Simulation summary

When Rb2NiCrS4 (Fddd) is calculated with r²SCAN+rVV10, the net magnetization is 0.00 μB/atom. When Am<sub>5</sub>S<sub>6</sub> (C2/m) is calculated with r²SCAN+rVV10, the net magnetization is 3.00 μB/atom. When Y<sub>2</sub>FeCo<sub>3</sub> (P6<sub>3</sub>/mmc) is calculated with DFT-r2SCAN, the net magnetization is 0.97 μB/atom. We ran DFT-r2SCAN on ZrMnRuRh (F-43m) and found that its net magnetization is 1.11 μB/atom. We ran r²SCAN+U+rVV10 on CrP<sub>5</sub>O<sub>15</sub> (P2<sub>1</sub>/m) and found that its net magnetization is 0.05 μB/atom. We ran r²SCAN+rVV10 on Rb2PaUS6 (Fm-3m) and found that its net magnetization is 0.00 μB/atom. When LaCoRhGa<sub>2</sub> (P2<sub>1</sub>/m) is calculated with DFT-r2SCAN, the net magnetization is 0.00 μB/atom. We ran DFT-r2SCAN on Sc<sub>4</sub>Zr (Cmmm) and found that its net magnetization is 0.00 μB/atom. We ran DFT-r2SCAN on Ag3RuCl2F6 (C2/m) and found that its net magnetization is 0.00 μB/atom. When Sc<sub>14</sub>ZrTi (Amm2) is calculated with DFT-r2SCAN, the net magnetization is 0.46 μB/atom. When Ni<sub>5</sub>SiB (P4/mmm) is calculated with DFT-r2SCAN, the net magnetization is 0.06 μB/atom. When CrNbO<sub>4</sub> (chromium niobate) (Pbcn) is calculated with r²SCAN+U, the net magnetization is 0.50 μB/atom. When La<sub>10</sub>Sn<sub>3</sub>Te<sub>3</sub> (P-62m) is calculated with DFT-r2SCAN, the net magnetization is 0.20 μB/atom. We ran DFT-r2SCAN on Mn2FeIr (I4/mmm) and found that its net magnetization is 0.00 μB/atom. We ran DFT-r2SCAN on Hf<sub>4</sub>TiRh<sub>3</sub> (Pmmm) and found that its net magnetization is 0.00 μB/atom. We ran r²SCAN+U on Cu<sub>3</sub>MgV<sub>4</sub>O<sub>14</sub> (P1) and found that its net magnetization is 0.05 μB/atom. When Y3SeO7 (C2221) is calculated with DFT-r2SCAN, the net magnetization is 0.00 μB/atom. When CsYMnTe<sub>3</sub> (Cmcm) is calculated with r²SCAN+rVV10, the net magnetization is 0.00 μB/atom. We ran r²SCAN+U+rVV10 on FeCl3 (P312) and found that its net magnetization is 0.00 μB/atom. When HfTi5Pt6 (Cmmm) is calculated with DFT-r2SCAN, the net magnetization is 0.01 μB/atom. We ran DFT-r2SCAN on TlBeMnS<sub>3</sub> (Cmcm) and found that its net magnetization is 0.00 μB/atom. When MnCoPt<sub>3</sub> (Cmcm) is calculated with DFT-r2SCAN, the net magnetization is 0.00 μB/atom. We ran DFT-r2SCAN on Zr<sub>2</sub>FeAl<sub>3</sub> (R-3m) and found that its net magnetization is 0.28 μB/atom. We ran DFT-r2SCAN on ScMn2Pd5 (I4/mmm) and found that its net magnetization is 0.00 μB/atom.